Computed values

Task: estimate the r2SCAN-D4//ωB97X-D3(BJ) result for the gas-phase EI fragmentation In(NH2) + e⁻ → [NH2]⁺ + In + 2e⁻ (remark: not checked against measurements).
Answer: Eth (thermochemical, 0 K) 14.02 eV

Task: estimate the r²SCAN result for the V_{In} defect in bixbyite indium(III) oxide (Ia-3, cubic) (on the In site with 6 O neighbours at a mean 2.19 Å, net spin 1 μB at charge 0 and 0 μB at charge -1) (remark: one charge is never the lowest (negative U); a lower electronic state was found; such energies were too low in their lab check).
Answer: vertical photoionisation energy for electron release from charge state -1 1.30 eV

Q: What does HSE06 ΔSCF on r2SCAN geometries give for a Zn atom (neighbours O at 1.90, 2.01 and 2.03 Å; H at 1.57 Å; nearest metal Zn at 2.79 Å; 1.57 Å from the defect) at an O vacancy holding one H (charge -1; as H on metal; the missing O was bonded to 1 In, 1 Ga and 2 Zn; nearest metals Ga at 1.5 Å, In at 1.9 Å, Zn at 2.2 Å, In at 3.0 Å and In at 3.6 Å) in amorphous In-Ga-Zn-O (In:Ga:Zn = 2:1:2) (remark: not checked against measurements; a learned potential made the glass; metals trap two of the electrons, and in HSE06 such forms are almost never as stable as charge +1; without the cell's charged background, about 0.2 eV higher per unit of positive charge)?
A: The Zn 2p chemical shift in binding energy, referenced to the average of all Zn sites in the defect-free film is 0.18 eV.

Q: What does transition-state theory on r2SCAN+rVV10 give for the reaction PH2(tBu) → PH(tBu)* + H* (opening one of the surface's Si-Si bonds; PH2(tBu) = (tert-butyl)phosphine) on Cl-passivated Si(100)-2×1 with each dimer atom bonded to one Cl (1.18 nm² cell, gas at 10 Pa) (remark: this method missed its lab check on sticking probabilities; the product can fall back, so it assumes a further step that takes 1 s; with estimated vibrations)?
A: The log10 of the net rate per site in s⁻¹ at 150 °C, ignoring competing reactions is -19.7, the log10 of the net rate per site in s⁻¹ at 250 °C, ignoring competing reactions is -18.7, the log10 of the net rate per site in s⁻¹ at 350 °C, ignoring competing reactions is -18.0 and the log10 of the net rate per site in s⁻¹ at 450 °C, ignoring competing reactions is -17.5.